Simulation summary

* H-terminated GaN(0001), reaction Zn(C2H5)2(g) + H* → ZnC2H5* + C2H6(g) (exchange with a surface group; the molecule's C atom bonds to the surface group's H atom, and the rest of the molecule stays on the surface) at a surface Ga atom, H on three top atoms in four, 1.05 nm² cell: HSE06-D3(BJ)//r²SCAN+rVV10 (remark: not checked against measurements) E_ads before reaction (negative = bound) -1.27 eV, E(separated products) − E(separated reactants) -1.20 eV
* AlTi₂N (P6₃/mmc), migration of the Ag interstitial: optB86b-vdW on r²SCAN geometries (remark: not checked against measurements) migration barrier within the (001) plane 0.17 eV, upper bound on the migration barrier for three-dimensional diffusion 9.58 eV, highest saddle-point energy along the Ag diffusion path relative to bulk Ag 2.57 eV
* Nb_2 cluster on α-cristobalite SiO₂(101) with 4.9 single silanols per nm², lowest form found, unreacted with the surface: rev-vdW-DF2 (remark: the same calculation in r2SCAN+rVV10 missed its lab check; rests on an intact structure that is metastable against reacting with the surface; the program warned about an electronic state) binding energy per atom relative to free atoms (positive = bound) 3.24 eV
* P-vacancy defect near the interface of a pseudomorphically strained In₀.₅Ga₀.₅P epilayer on GaAs(001), 3.5 Å into the In0.5Ga0.5P from interface 1, at a site bonded to 2 Ga + 2 In: DFT (r2SCAN) (remark: one site in one model; shallow levels aren't counted) equilibrium trap charge state with the Fermi level at E_v of GaAs 1 e, stable charge q at the GaAs conduction-band edge Fermi level position -1 e
* gaseous Pt(CO)3(py)⁺, doublet, cation of: tricarbonyl(pyridine)platinum: ωB97X-D3(BJ) ∠(C–Pt–N)_max 158 deg
* pristine Ni(111), Si atom (in SiH3; bonded to 3 H, and to 3 Ni of the surface) of the adsorbed product of the step SiH4 → SiH3* + H*, coverage 1.20 per nm²: RPBE ΔSCF on r²SCAN+rVV10 geometries (remark: not checked against measurements; the product may have lower forms) Si 2p3/2 BE shift from Si with 4 bonded H neighbors in SiH₄ vapor (WF of the adsorbate-free surface added) -2.43 eV
* first intermediate in the aqueous oxidation of the Si-Si bond of Si(OH)3-SiH2OH (a cluster model of silicon) by H2O2, 3 further explicit waters, etchant at 1 mol/L, multistep oxidation; at this point: adduct: B3LYP-D4/C-PCM internuclear distance of the scissile Si–Si bond to the leaving group 2.374 Å
* fluorinated monoclinic HfO₂(1̄11) surface with 18.3 F atoms per nm², one impact of a neutral 25 eV Cl atom, incident along the normal, aimed at a point 0.1 Å from the highest Hf atom, on a line that passes 0.54 Å from F 1.8 Å above the top and 0.10 Å from Hf at the top, slab at 0 K, depths below the host's highest atom, negative above it: r²SCAN molecular dynamics (remark: one trajectory, not a mean) nearest-neighbor distance of the projectile at t = 35 fs 2.09 Å, nearest-neighbor distance of the projectile at t = 48.3 fs 2.15 Å, nearest-neighbor distance of the projectile at t = 79.5 fs 2.59 Å, nearest-neighbor distance of the projectile at t = 123.1 fs 2.33 Å, nearest-neighbor distance of the projectile at t = 149 fs 2.34 Å, nearest-neighbor distance of the projectile at t = 221 fs 2.34 Å
* TaC (Fm-3m), free-standing 1.16 nm thick (111) film, 9 atomic layers, both faces Ta-terminated: RPBE on rescaled r²SCAN geometries (remark: this method missed its lab check on elements' work functions) work function Φ 4.59 eV
* amorphous In-Zn mixed oxide with a molar In-to-Zn ratio of 1:2, O atom (neighbours Zn at 1.94 Å (which has 5 O), Zn at 1.97 Å (4 O), Zn at 1.97 Å (5 O), Zn at 2.02 Å (4 O); 2.39 Å from the defect) at interstitial H (charge -1; as H on metal; nearest metals Zn at 1.7 Å, Zn at 1.7 Å, Zn at 2.6 Å, Zn at 2.7 Å and Zn at 2.9 Å): LAK on r²SCAN geometries (remark: such values missed their lab check; a learned potential made the glass; usually not the lowest form at this charge; includes a lasting rearrangement of the glass) ¹⁷O QCC (C_Q) 2.14 MHz, quadrupolar asymmetry parameter η_Q 0.42
* amorphous In-Ga mixed oxide with a molar In-to-Ga ratio of 3:1, In atom (neighbours O at 2.13, 2.16, 2.19, 2.21 and 2.28 Å; H at 1.97 Å; nearest metal In at 3.23 Å; 1.97 Å from the defect) at an O vacancy holding one H (charge +1; as H on metal; the missing O was bonded to 4 In; nearest metals In at 2.2 Å, In at 2.3 Å, In at 2.3 Å, In at 2.4 Å and In at 3.6 Å): HSE06 on r²SCAN geometries (remark: such values missed their lab check, which had only other elements; a learned potential made the glass; the sign means little, as η is near 1) nuclear quadrupole interaction constant C_Q(¹¹⁵In) -109 MHz, quadrupolar asymmetry parameter η_Q 0.90
* GaSb (F4̄3m), silicon on the gallium sublattice at the Ga-core 30° Shockley partial dislocation, Burgers vector 1/6⟨112⟩, line along ⟨110⟩, glide plane (111), core structure: glide set, with its core atoms paired along the line, one defect per 17.3 Å of line: DFT (r2SCAN) (remark: this method missed its lab check in Si; includes the potential of a charged line, which depends on the cell) E_b to the dislocation (q = +1, E_b > 0 attractive) 0.52 eV